{"compound": "manganese ruthenium arsenide MnRu₂As", "space_group": "Fm3̄m", "system": "(110) facet, 4.2 Å thick film", "method": "PBEsol+DMFT", "largest lasting moment of a d shell in the paramagnet [μB]": 3.618, "largest instantaneous moment of a d shell [μB]": 3.775}
{"compound": "(101)-oriented LaRhAsF surface", "space_group": "P4/nmm", "system": "10.9 Å thick film", "method": "MS-B86bl", "remark": "doubtful: it includes the strain energy of another functional's geometry", "surface energy [J/m2]": 0.82}
{"compound": "VSn2S5Se", "space_group": "Cm", "system": "sheet, 2 layers", "method": "r2SCAN+D3(BJ)", "largest spin moment on one atom [μB]": 1.255}
{"compound": "magnesium palladium platinum hydride Mg₄PdPtH₈", "space_group": "Cmmm", "method": "r²SCAN", "density [g/cm³]": 5.383, "mean distance to the nearest neighbour [Å]": 1.830, "lattice constant a [Å]": 4.427, "lattice constant b [Å]": 12.79, "lattice constant c [Å]": 4.432, "mean distance from Pd to its 2 nearest neighbours [Å]": 1.619}
{"compound": "Au-Ag-Sn-Bi compound Au₂Ag₂SnBi", "space_group": "I4mm", "system": "(100) facet, 4.1 Å thick film", "method": "GGA-PBEsol", "surface energy [J/m2]": 0.82}
{"compound": "(010)-oriented ScTeSe surface", "space_group": "Cmcm", "system": "7.2 Å thick film", "method": "SOGGA", "work function [eV]": 5.83}
{"compound": "Hf-Rh-Zn compound Hf₂RhZn", "system": "(110)-oriented film, thickness of about 9 Å, with substitution of the outermost Rh by Au", "method": "optB88-vdW", "work function [eV]": 4.73}
{"compound": "LiYS2", "space_group": "I41/amd", "system": "(001) surface, 11.0 Å film", "method": "HISS", "calculated smallest direct gap [eV]": 3.587}
{"compound": "LiAlO2", "space_group": "I41/amd", "system": "neutral O vacancy, 40-atom cell, from the pure elements", "method": "MACE-MPA-0 (machine-learned potential)", "formation energy [eV]": 7.86}
{"compound": "gold silver germanide Au₆Ag₅Ge", "space_group": "Immm", "system": "neutral silver vacancy defect (site 2 of 3), 36 atoms per supercell", "method": "vdW-DF-C09", "density of states within about 0.4 eV of the Fermi level [states/eV per atom]": 0.307}
{"compound": "Mg2SiO4", "space_group": "P-3m1", "system": "Ga substituting for Si, 1 in 6", "method": "HISS", "calculated widest gap near the Fermi level [eV]": 6.151, "calculated gap between filled and empty levels [eV]": 1.002, "net spin moment of the cell [μB]": 1, "largest spin moment on one atom [μB]": 0.309, "lab value": "undoped Mg2SiO4 (forsterite, olivine, Pnma): band gap 8.8 eV (approximate)"}
{"compound": "Au-In-Sn compound AuInSn", "space_group": "P4₂/mmc", "system": "germanium substituting for tin, Ge doping level: 12.5%", "method": "GGA-PBEsol", "density of states within about 0.4 eV of the Fermi level [states/eV per atom]": 0.359}
{"compound": "(001)-oriented MgSnGe₂O₆ surface", "space_group": "C2/c", "system": "10.7 Å thick film", "method": "r²SCAN", "electron affinity [eV]": 3.10}
{"compound": "MgZnO2", "space_group": "Cmmm", "system": "neutral O vacancy (site 3 of 4), 24-atom cell", "method": "DFT-LDA", "calculated widest gap near the Fermi level [eV]": 0.939, "calculated gap between filled and empty levels [eV]": 0.939, "lab value": "Mg0.5Zn0.5O (alloy): band gap 4.5 eV (film, metastable solid solution)"}
{"compound": "(010)-oriented Cd₃SeTe₂ surface", "space_group": "Cc", "system": "6.7 Å thick film", "method": "HSE", "mean distance to the nearest neighbour [Å]": 2.670, "distance between the film's outermost nuclei [Å]": 5.074, "shortest distance between two atoms [Å]": 2.597}
{"compound": "rubidium osmium oxide Rb₂OsO₄", "space_group": "I4̄2m", "method": "HSE", "shear modulus (Hill average) [GPa]": 3.37, "Young's modulus (Hill average) [GPa]": 9.42, "elastic constant C11 [GPa]": 28.52, "elastic constant C12 [GPa]": 11.48, "elastic constant C13 [GPa]": 10.47, "elastic constant C33 [GPa]": 18.92}
{"compound": "InGa5AlSb7", "space_group": "P1", "system": "middle pair", "method": "r²SCAN", "interaction energy of the pair (negative for attraction) [eV]": -0.048}
{"compound": "Au-Cu-In-Sn compound Au₂Cu₃InSn₆", "space_group": "P3̄m1", "method": "r2SCAN+SOC", "density of states within about 0.4 eV of the Fermi level [states/eV per atom]": 0.385}
{"compound": "Hf-Ni compound HfNi₈", "space_group": "I4/mmm", "system": "(100) facet, 7.6 Å thick film", "method": "r²SCAN", "magnetic moment [μB/atom]": 0.45}
{"compound": "lanthanum cobalt oxyphosphide", "system": "(100)-oriented film, thickness of about 10 Å, with substitution of the outermost La by Lu", "method": "HSE", "calculated band gap [eV]": 0.00}
{"compound": "silver tetracyanoborate", "space_group": "P4̄3m", "method": "DFT-LDA", "calculated widest gap near the Fermi level [eV]": 4.277, "calculated gap between filled and empty levels [eV]": 4.277}
{"compound": "MgZn5S2Se4", "space_group": "Cm", "system": "neutral Mg-on-Zn antisite (site 5 of 5), 24-atom cell, from the pure elements", "method": "PET-OMat-S (machine-learned potential)", "formation energy [eV]": -1.00}
{"compound": "VAlO3", "space_group": "P21/m", "system": "(100) surface, 19.6 Å film", "method": "r²SCAN", "remark": "not the ground state", "calculated band gap [eV]": 0.86}
{"compound": "cobalt(II) telluride", "space_group": "P4/nmm", "system": "2D slab, layer count 2", "method": "DFT-LDA", "density of states within about 0.2 eV of the Fermi level [states/eV per atom]": 1.014}